At the PET-OMat-S (machine-learned potential) level, PtZn<sub>4</sub>Ag<sub>4</sub> (space group Cm) (remark: doubtful: the cell and its end members may not have kept one structure) shows an excess enthalpy over a mechanical mixture of I4/mmm PtZn<sub>8</sub> and I4/mmm PtAg<sub>8</sub> of -52.48 meV per atom.